Relaxed structures from a DFT study of Pd on Hf's site in HfZrO4 (P21)

They can include metastable forms and reference structures, such as a clean host or a free molecule. Learned potentials proposed many of the starting structures, and made any amorphous part.

A periodic cell (Hf15O64PdZr16, charge -4), relaxed in DD-RSH-CAM with forces of up to 0.11 eV/Å left:
96
Lattice="-0.0046 0 10.5321 10.0993 0 5.2652 -0.0023 10.1551 5.266" pbc="T T T"
Zr 1.153 2.605 2.418
O 2.815 3.355 3.401
O 0.245 1.302 3.828
O 5.206 1.28 3.799
O 0.173 6.349 3.867
O 0.144 3.852 4.104
O 2.854 0.717 4.499
O 7.848 0.761 4.553
O 2.922 5.711 4.566
Hf 3.842 2.526 5.065
Hf 1.166 0.022 5.397
Hf 1.205 5.107 5.475
O 2.009 7.688 5.849
O 2.191 3.257 5.971
O 7.25 3.282 5.98
O 4.852 1.275 6.435
O 4.849 6.317 6.464
O 9.79 1.41 6.617
O 4.884 3.797 6.737
O 2.168 0.736 7.125
O 7.196 0.707 7.171
O 7.212 5.802 7.196
O 2.102 5.63 7.297
Zr 6.232 2.517 7.739
Zr 1.142 7.622 7.67
Zr 6.214 7.605 7.75
Zr 1.189 2.532 7.752
Zr 8.973 0.041 7.981
Zr 3.819 10.105 7.997
Zr 3.83 0.03 8.109
Zr 3.84 5.045 8.113
Zr 8.902 5.111 8.1
O 2.845 3.3 8.642
O 7.896 3.297 8.616
O 2.867 8.292 8.601
O 7.827 8.368 8.642
O 5.295 1.255 9.07
O 5.206 6.344 9.117
O 0.12 6.4 9.121
O 0.149 8.936 9.296
O 5.19 8.892 9.329
O 5.178 3.8 9.406
O 0.154 3.876 9.379
O 2.883 0.893 9.635
O 7.942 0.774 9.783
O 7.868 5.837 9.82
O 2.829 5.87 9.842
Hf 3.757 2.461 10.437
Hf 8.941 2.547 10.366
Hf 3.843 7.626 10.371
Hf 8.958 7.668 10.366
Hf 6.215 5.062 10.718
Hf 1.137 5.174 10.72
Hf 6.196 10.138 10.693
O 7.285 3.316 11.248
O 7.186 8.343 11.222
O 2.162 8.379 11.231
O 2.21 3.505 11.256
O 5.005 1.258 11.643
O 9.945 1.287 11.658
O 4.847 6.336 11.715
O 9.853 6.277 11.746
O 4.848 8.882 11.944
O 4.915 3.793 12.041
O 9.931 3.789 11.992
O 9.703 8.746 12.004
O 7.282 0.748 12.414
O 2.565 1.288 12.373
O 7.208 5.825 12.47
O 2.152 5.89 12.485
Zr 6.252 2.506 13.001
Zr 6.214 7.636 12.983
Zr 1.126 7.701 13.036
Zr 3.818 5.068 13.322
Zr 8.9 5.073 13.341
O 7.859 3.334 13.896
O 2.873 8.329 13.866
O 7.828 8.387 13.92
O 10.07 1.432 14.209
O 5.198 6.359 14.361
O 0.078 8.848 14.454
O 5.2 3.807 14.642
O 5.204 8.901 14.594
O 7.87 5.852 15.099
Hf 8.947 2.494 15.634
Hf 3.85 7.564 15.607
Hf 8.9 7.663 15.597
Hf 6.278 10.144 15.914
Hf 6.221 5.046 15.975
O 7.246 8.355 16.53
Pd 2.032 9.721 16.621
O 9.87 6.433 17.029
O 9.924 3.919 17.23
O 4.905 8.848 17.217
O 9.895 8.941 17.151
Zr 8.943 10.153 18.61

A periodic cell (Hf15O64PdZr16, charge -2, net moment 2 μB), relaxed in DD-RSH-CAM with forces of up to 0.17 eV/Å left:
96
Lattice="-0.0046 0 10.5321 10.0993 0 5.2652 -0.0023 10.1551 5.266" pbc="T T T"
O 2.262 0.826 1.957
Zr 1.167 2.519 2.431
Zr 3.865 0.012 2.789
O 2.855 3.275 3.355
O 5.214 1.276 3.825
O 0.18 6.349 3.844
O 0.202 1.277 3.857
O 0.163 3.821 4.083
O 7.859 0.755 4.548
O 2.874 0.742 4.573
O 2.881 5.764 4.555
Hf 3.857 2.534 5.093
Hf 1.18 0.004 5.417
Hf 1.191 5.074 5.447
O 2.193 3.275 5.972
O 7.258 3.284 5.987
O 2.211 8.058 6
O 4.886 6.331 6.45
O 4.865 1.277 6.458
O 9.777 1.373 6.594
O 4.89 3.804 6.711
O 2.168 0.73 7.178
O 7.194 0.703 7.191
O 2.151 5.717 7.233
O 7.242 5.818 7.181
Zr 1.168 2.532 7.742
Zr 6.242 2.523 7.733
Zr 1.176 7.598 7.723
Zr 6.227 7.615 7.73
Zr 8.949 0.028 8.027
Zr 3.845 0.009 8.093
Zr 3.858 5.055 8.076
Zr 8.92 5.09 8.076
O 2.856 3.277 8.617
O 7.907 3.291 8.617
O 7.88 8.349 8.624
O 2.842 8.382 8.621
O 0.009 1.39 8.974
O 5.263 1.275 9.097
O 0.15 6.364 9.11
O 5.208 6.351 9.09
O 0.165 8.903 9.322
O 5.218 8.884 9.332
O 0.174 3.843 9.356
O 5.208 3.808 9.357
O 2.923 0.778 9.759
O 7.91 0.759 9.796
O 7.895 5.837 9.814
O 2.838 5.854 9.816
Hf 3.835 2.494 10.358
Hf 8.932 2.532 10.36
Hf 3.861 7.62 10.362
Hf 8.954 7.643 10.357
Hf 6.237 0.006 10.682
Hf 1.168 5.103 10.716
Hf 6.233 5.067 10.7
Hf 6.214 10.144 10.706
O 7.267 3.299 11.248
O 7.243 8.361 11.239
O 2.22 3.347 11.256
O 2.19 8.369 11.25
O 4.905 1.275 11.715
O 9.936 1.273 11.68
O 4.874 6.344 11.705
O 9.908 6.32 11.726
O 4.908 3.81 11.989
O 9.924 3.8 11.972
O 9.879 8.828 11.982
O 4.872 8.879 11.95
O 7.246 0.752 12.428
O 7.236 5.822 12.445
O 2.184 5.841 12.458
Zr 6.244 2.535 13.002
Zr 6.235 7.623 12.986
Zr 1.16 7.656 13.012
Zr 8.925 0.002 13.33
Zr 3.842 5.055 13.323
Zr 8.908 5.075 13.336
O 7.873 3.33 13.898
O 2.877 8.331 13.876
O 7.893 8.356 13.884
O 5.214 6.338 14.345
O 0.142 8.878 14.521
O 5.213 3.804 14.619
O 5.236 8.891 14.59
O 7.889 5.847 15.086
Hf 8.945 2.499 15.637
Hf 3.892 7.575 15.601
Hf 8.91 7.637 15.613
Hf 6.241 5.048 15.965
Pd 1.306 9.958 16.055
O 7.24 8.375 16.518
O 9.915 6.389 16.999
O 9.951 3.873 17.228
O 4.863 8.888 17.212
O 9.914 8.91 17.191

A periodic cell (Hf15O64PdZr16, charge -2, net moment 2 μB), relaxed in HSE06:
96
Lattice="-0.0046 0 10.5321 10.0993 0 5.2652 -0.0023 10.1551 5.266" pbc="T T T"
O 2.231 0.806 1.974
Zr 1.163 2.538 2.428
Zr 3.866 0.027 2.785
O 2.876 3.255 3.338
O 5.231 1.282 3.849
O 0.218 1.286 3.878
O 0.197 6.356 3.867
O 0.181 3.829 4.061
O 2.89 0.721 4.585
O 7.881 0.733 4.564
O 2.898 5.743 4.571
Hf 3.862 2.545 5.091
Hf 1.175 0.021 5.421
Hf 6.213 0.001 5.442
Hf 1.185 5.085 5.449
O 2.174 3.254 5.956
O 7.24 3.264 5.968
O 2.194 8.035 5.986
O 4.846 1.285 6.48
O 4.868 6.339 6.471
O 9.758 1.379 6.614
O 4.87 3.81 6.687
O 2.146 0.707 7.195
O 7.172 0.682 7.208
O 2.129 5.702 7.247
O 7.219 5.795 7.197
Zr 1.164 2.545 7.746
Zr 6.239 2.538 7.73
Zr 1.167 7.617 7.725
Zr 6.223 7.63 7.73
Zr 8.946 0.041 8.033
Zr 3.849 0.022 8.093
Zr 3.863 5.071 8.075
Zr 8.924 5.102 8.074
O 2.882 3.256 8.6
O 7.927 3.27 8.6
O 7.905 8.329 8.605
O 2.863 8.357 8.604
O 0.034 1.384 9.001
O 5.28 1.284 9.12
O 0.167 6.374 9.134
O 5.227 6.356 9.114
O 5.226 3.818 9.334
O 0.191 3.853 9.335
O 0.182 8.914 9.303
O 5.236 8.892 9.311
O 7.925 0.739 9.816
O 2.947 0.762 9.781
O 2.857 5.833 9.83
O 7.912 5.814 9.828
Hf 3.843 2.511 10.358
Hf 8.935 2.548 10.357
Hf 3.867 7.633 10.357
Hf 8.954 7.654 10.354
Hf 6.231 0.018 10.688
Hf 1.163 5.117 10.716
Hf 6.227 5.08 10.702
O 2.202 3.328 11.239
O 7.247 3.279 11.233
O 2.173 8.348 11.233
O 7.226 8.34 11.222
O 4.887 1.286 11.735
O 9.915 1.283 11.703
O 9.89 6.333 11.744
O 4.856 6.353 11.725
O 4.853 8.886 11.927
O 4.889 3.817 11.966
O 9.906 3.808 11.951
O 9.859 8.841 11.957
O 7.225 0.731 12.446
O 2.163 5.817 12.473
O 7.213 5.799 12.46
Zr 6.238 2.551 13.004
Zr 6.23 7.637 12.982
Zr 1.159 7.671 13.011
Zr 8.931 0.019 13.332
Zr 3.85 5.07 13.322
Zr 8.912 5.091 13.338
O 7.897 3.307 13.882
O 2.901 8.307 13.862
O 7.914 8.329 13.871
O 5.236 6.344 14.368
O 0.161 8.887 14.506
O 5.23 3.813 14.601
O 5.255 8.898 14.57
O 7.906 5.827 15.103
Hf 8.952 2.51 15.63
Hf 3.899 7.587 15.599
Hf 8.915 7.649 15.614
Hf 6.234 5.061 15.968
Pd 1.319 9.954 16.053
O 7.222 8.355 16.502
O 9.898 6.397 17.022
O 9.931 3.876 17.202
O 4.845 8.893 17.19
O 9.895 8.917 17.169
